Formula  Space group  Case  Functional  Remark  Result
TaMnB4  P6/mmm, hexagonal  Mn-site Cr, sublattice concentration 1/8  PBEsol+DMFT  -  largest lasting moment of a d shell in the paramagnet 1.705 μB; largest instantaneous moment of a d shell 2.434 μB
La3VAlS7  P63, hexagonal  -  PBEsol+DMFT  not the ground state  largest lasting moment of a d shell in the paramagnet 2.834 μB; largest instantaneous moment of a d shell 3.008 μB
RuPtO4  I41md  -  PBEsol+DMFT  -  largest lasting moment of a d shell in the paramagnet 0.762 μB; largest instantaneous moment of a d shell 1.661 μB
Cu2MnSbS4  I-42m, tetragonal  -  PBEsol+DMFT  -  largest lasting moment of a d shell in the paramagnet 4.309 μB; largest instantaneous moment of a d shell 4.373 μB
CsVS3  P-1, triclinic  Cs-site Ba, Ba doping level: 16.7%  PBEsol+DMFT  -  largest lasting moment of a d shell in the paramagnet 0.790 μB; largest instantaneous moment of a d shell 1.899 μB
KRuO4 (potassium tetraoxoruthenate(VII))  I41/a, tetragonal  K-site Cs, sublattice concentration 1/4  PBEsol+DMFT  -  largest lasting moment of a d shell in the paramagnet 0.613 μB; largest instantaneous moment of a d shell 1.724 μB
SrMn2C2  I4/mmm  -  PBEsol+DMFT  -  largest lasting moment of a d shell in the paramagnet 0.987 μB; largest instantaneous moment of a d shell 2.126 μB; mass enhancement of the quasiparticles 2.072
TaCo2Al  Fm-3m  La substituting for Ta, 1 in 8  PBEsol+DMFT  -  largest lasting moment of a d shell in the paramagnet 0.553 μB; largest instantaneous moment of a d shell 1.471 μB
Ti2VGe2  P4/mbm, tetragonal  -  PBEsol+DMFT  -  largest lasting moment of a d shell in the paramagnet 0.427 μB; largest instantaneous moment of a d shell 1.994 μB; mass enhancement of the quasiparticles 1.342
CrMn2Ni  P4/mmm  -  PBEsol+DMFT  -  largest lasting moment of a d shell in the paramagnet 1.814 μB; largest instantaneous moment of a d shell 2.644 μB; mass enhancement of the quasiparticles 3.152
Ba2FeNbO6 (barium ferroniobate)  P4/mmm, tetragonal  -  PBEsol+DMFT  not the ground state  largest lasting moment of a d shell in the paramagnet 4.541 μB; largest instantaneous moment of a d shell 4.591 μB
CaRhBi  Pnma, orthorhombic  -  PBEsol+DMFT  -  largest lasting moment of a d shell in the paramagnet 0.047 μB; largest instantaneous moment of a d shell 1.069 μB; mass enhancement of the quasiparticles 1.081
V4AlSe8  F-43m, cubic  neutral native Al interstitial, calculated in a cell of 26 atoms  PBEsol+DMFT  -  largest lasting moment of a d shell in the paramagnet 2.575 μB; largest instantaneous moment of a d shell 2.849 μB
CrTiHfN3  P3m1  -  PBEsol+DMFT  not the ground state  largest lasting moment of a d shell in the paramagnet 2.397 μB; largest instantaneous moment of a d shell 2.741 μB
Y2Cr2CSi2 (100)  C2/m, monoclinic  film thickness 8.5 Å  PBEsol+DMFT  -  largest lasting moment of a d shell in the paramagnet 4.115 μB; largest instantaneous moment of a d shell 4.236 μB
BaNiCu2  R-3m, rhombohedral  -  PBEsol+DMFT  -  largest lasting moment of a d shell in the paramagnet 0.115 μB; largest instantaneous moment of a d shell 0.940 μB
VNbO4  P-6m2, hexagonal  neutral missing Nb atom, calculated in a cell of 24 atoms  PBEsol+DMFT  -  largest lasting moment of a d shell in the paramagnet 0.524 μB; largest instantaneous moment of a d shell 1.588 μB
GdCo2B2C (100)  I4/mmm, tetragonal  film thickness 3.5 Å  PBEsol+DMFT  -  largest lasting moment of a d shell in the paramagnet 0.341 μB; largest instantaneous moment of a d shell 1.449 μB; mass enhancement of the quasiparticles 1.535
CoNiCu2  R3m  (11-20) surface, 3.7 Å film  PBEsol+DMFT  -  largest lasting moment of a d shell in the paramagnet 1.514 μB; largest instantaneous moment of a d shell 1.830 μB; mass enhancement of the quasiparticles 3.927
MnGaGe  P4/nmm, tetragonal  Ge-site Re, sublattice concentration 1/8  PBEsol+DMFT  -  largest lasting moment of a d shell in the paramagnet 2.759 μB; largest instantaneous moment of a d shell 3.135 μB
WPt2Ni  -  film with its surfaces parallel to the (100) planes, approximately 10 Å in thickness, {110}-oriented in the parent tetragonal frame, manganese in place of the outermost nickel  PBEsol+DMFT  -  largest lasting moment of a d shell in the paramagnet 3.855 μB; largest instantaneous moment of a d shell 3.957 μB
W2As3  C2/m, monoclinic  W-site Co (6-fold site), sublattice concentration 1/12  PBEsol+DMFT  -  largest lasting moment of a d shell in the paramagnet 0.149 μB; largest instantaneous moment of a d shell 1.395 μB
H4MnO2Br2  C2/m  Te substituting for Br, 1 in 8  PBEsol+DMFT  not the ground state  largest lasting moment of a d shell in the paramagnet 4.861 μB; largest instantaneous moment of a d shell 4.875 μB
PdNi7  P4/mmm, tetragonal  -  PBEsol+DMFT  -  largest lasting moment of a d shell in the paramagnet 0.398 μB; largest instantaneous moment of a d shell 1.050 μB